DFT results

formula & symmetry & functional & result \\
\hline
triclinic Sn₈Sr₈K₈HCl₃₈F & P1, triclinic & HSE06 & calculated E_gap with SO coupling 3.78 eV \\
TlAg13In7Ga7O28 & P3 & HSEsol & calculated E_gap with SO coupling 1.67 eV; ρ 7.57 g cm⁻³; energy above the convex hull of competing phases 73 meV per atom \\